MnSnO3 (C2/c)
functional: r2SCAN+U
sizes of spin moments (with spin-orbit coupling, Mn): 4.16 μB

CrWV6 (Cmmm, orthorhombic)
functional: DFT-r2SCAN
sizes of spin moments (with spin-orbit coupling, Cr): 1.48 μB

Ir2SrBa3O9 (P-3m1, trigonal)
functional: DFT-r2SCAN
sizes of spin moments (with spin-orbit coupling, Ir): 0.74 μB
sizes of spin moments (with spin-orbit coupling, O): 0.14 μB
net spin moment (with spin-orbit coupling): 3.64 μB per formula unit

Ba3YPt2O9 (P-3m1)
functional: DFT-r2SCAN
sizes of spin moments (with spin-orbit coupling, Pt): 0.00 μB
net spin moment (with spin-orbit coupling): 0.00 μB per formula unit

K2CaEuSb2 (P-4m2)
functional: r2SCAN+rVV10
sizes of spin moments (with spin-orbit coupling, Eu): 6.88 μB

Ba2SrBiO6 (P-31c)
functional: DFT-r2SCAN
sizes of spin moments (with spin-orbit coupling, O): 0.16 μB
net spin moment (with spin-orbit coupling): 1.00 μB per formula unit

TaVPt6 (P4/mmm)
functional: DFT-r2SCAN
sizes of spin moments (with spin-orbit coupling, V): 2.00 μB
net spin moment (with spin-orbit coupling): 2.19 μB per formula unit

Am3GaNiS7 (P63, hexagonal)
functional: DFT-r2SCAN
sizes of spin moments (with spin-orbit coupling, Ni): 1.29 μB
sizes of spin moments (with spin-orbit coupling, Am): 5.69 μB
net spin moment (with spin-orbit coupling): 17.53 μB per formula unit

MoUO5 (C2/c, monoclinic)
functional: r2SCAN+U
sizes of spin moments (with spin-orbit coupling, U): 0.18 μB
sizes of spin moments (with spin-orbit coupling, Mo): 1.01 μB
net spin moment (with spin-orbit coupling): 1.97 μB per formula unit

La2TiPd3Sb4 (P-4m2)
functional: DFT-r2SCAN
sizes of spin moments (with spin-orbit coupling, Ti): 1.08 μB
net spin moment (with spin-orbit coupling): 1.70 μB per formula unit

In3Hf2Sc3 (Immm, orthorhombic)
functional: DFT-r2SCAN
sizes of spin moments (with spin-orbit coupling, Hf): 0.23 μB

TaMn2Co3 (Cmmm)
functional: DFT-r2SCAN
sizes of spin moments (with spin-orbit coupling, Ta): 0.26 μB
sizes of spin moments (with spin-orbit coupling, Co): 1.33 μB
net spin moment (with spin-orbit coupling): 10.04 μB per formula unit

IrGaSrO5 (C2/c, monoclinic)
functional: DFT-r2SCAN
sizes of spin moments (with spin-orbit coupling, Ir): 0.61 μB

EuPt2Si2 (I4/mmm)
functional: DFT-r2SCAN
sizes of spin moments (with spin-orbit coupling, Eu): 6.68 μB

PaEuAs2 (R-3m, rhombohedral)
functional: r2SCAN+rVV10
sizes of spin moments (with spin-orbit coupling, Eu): 6.69 μB
sizes of spin moments (with spin-orbit coupling, Pa): 0.36 μB

HgGdKSe3 (Cmcm, orthorhombic)
functional: r2SCAN+rVV10
sizes of spin moments (with spin-orbit coupling, Gd): 6.96 μB